InGaZnO4 quenched into the amorphous state at 3 K ps⁻¹, O atom (bonded to 1 In, 1 Ga and 1 Zn; 2.97 Å from the defect) at an O vacancy (charge 0; the missing O was bonded to 2 In and 1 Zn; nearest metals Zn at 1.6 Å, In at 1.9 Å, In at 1.9 Å, Ga at 3.3 Å and Zn at 3.6 Å) by LAK on r²SCAN geometries (remark: such values missed their lab check; a learned potential made the glass) → NQCC C_Q for ¹⁷O 5.21 MHz